Simulation summary

Within SCAN+rVV10, HfGeS (P4/nmm, No. 129) is found to have a D(E) averaged from about 0.2 eV below to about 0.2 eV above E$_{F}$ of 0.153 states/eV per atom.